Simulation summary

| crystal | symmetry | system | functional | remark | result | expt. |
|---|---|---|---|---|---|---|
| cubic MnGa4 | Im-3m | - | LDA (VWN) | - | total magnetic moment per atom 0.00 Bohr magnetons per atom | - |
| NiAg | P-6m2 | - | DFT-PBE | - | ⟨vF⟩ 2.866 10⁵ m/s; maximum atom-resolved spin moment 0.233 μ_B | - |
| tetragonal Hg2PbS2Se | I-4m2 | - | PET-OMAD-S (machine-learned potential) | - | formation energy per atom -0.22 eV atom⁻¹ | - |
| triclinic Al2Ga4P3As3 | P1 | -3% [010] uniaxial strain, lateral dimensions fixed | DFT-r2SCAN | - | me* 0.39 m_e | - |
| tetragonal V2O5 | I4/mmm | - | DFT-PBE | - | volumetric mass density 2.763 g/cm³; average nearest-neighbor distance 1.792 Å; length of lattice vector a 4.980 Å; length of lattice vector c 8.815 Å; mean V-site bond distance (CN = 5) 1.805 Å | V2O5 (Pmmn): density 3.36 g/cm³ (293 K) |
| orthorhombic Ta3VSe10 | Amm2 | - | DFT-r2SCAN | - | volume 32.1 A^3/atom | - |
| monoclinic CdSnSi2O7 | C2 | - | RPBE | doubtful: it includes the strain energy of another functional's geometry | formation energy per atom -2.06 eV atom⁻¹ | - |
| rhombohedral Hf3Zr2C2N3 | R3m | - | PET-OMAD-S (machine-learned potential) | - | volume 11.9 A^3/atom | - |
| 1T-VS2 | P-3m1 | on the lattice of TiS2 | r²SCAN+rVV10 | - | total magnetic moment per atom 0.33 Bohr magnetons per atom | - |
| trigonal SnZn2SeTe2 | P-3m1 | - | TPSS | - | DOS within ~0.2 eV of EF 0.181 states/eV per atom | - |
| monoclinic ZrSi3Ge4 | Pm | - | PET-MAD-S 1.6 (machine-learned potential) | - | polycrystalline shear modulus in the Voigt-Reuss-Hill approximation 34.40 GPa; Hill-averaged Young's modulus 90.93 GPa | - |
| B2 WMo | Pm-3m | -1.5% uniaxial strain along [111] | DFT (LDA) | - | theoretical electronic band gap 0.00 eV | - |
| orthorhombic GeSiO4 | Cmmm | under uniaxial strain of +1% in the [010] direction | r²SCAN0 | - | theoretical direct gap Eg,dir 6.313 eV | - |
| tetragonal Li3Ag | I4/mmm | - | DFT-PBEsol | - | DOS within ~0.2 eV of EF 0.379 states/eV per atom; ⟨vF⟩ 7.732 10⁵ m/s; polycrystalline shear modulus in the Voigt-Reuss-Hill approximation 10.44 GPa; Hill-averaged Young's modulus 27.92 GPa; relative energy E_rel (reference: P63/mmc structure) -5.85 meV atom⁻¹; Poisson's ratio (Voigt–Reuss–Hill average) 0.337 | - |
| Ta2W2Mo | I4mm | +1% biaxial strain in the (001) plane | PET-OMat-S (machine-learned potential) | - | volume 17.0 A^3/atom | - |
| rutile TiO2 | P42/mnm | under biaxial strain of +1.5% in the (100) plane | DFT (LDA) | - | frequency of the lowest Γ-point optical mode (negative values denote imaginary frequencies) 84.26 cm^-1 | - |
| tetragonal Al6P5As | P-4m2 | - | DFT-PBE | - | volume 21.3 A^3/atom | - |
| trigonal InGa5As6 | P3m1 | under uniaxial strain of -3% in the [0001] direction | DFT-PBEsol | doubtful: the gap is so narrow that the bands may be crossed or inverted | theoretical electronic band gap 0.05 eV | - |
| triclinic CdHg5Se6 | P1 | - | DFT-r2SCAN | - | formation energy per atom -0.31 eV atom⁻¹ | - |
| trigonal SnGe | P3m1 | - | r²SCAN+D3(BJ) | - | DOS within ~0.4 eV of EF 0.115 states/eV per atom | - |
| tetragonal GeWO5 | I4mm | at a pressure of 4 GPa | HSE06@PBE | - | theoretical electronic band gap 3.68 eV | - |
| tetragonal Cu2ZnPbS4 | I-42m | - | DFT (LDA) | - | formation energy per atom -0.46 eV atom⁻¹ | - |
| rhombohedral CsBrF6 | R-3 | - | PBE0@PBE | - | theoretical electronic band gap 6.10 eV | - |
| FeGaO2Br2 | - | sheet | PBE+U | - | maximum atom-resolved spin moment 4.088 μ_B | - |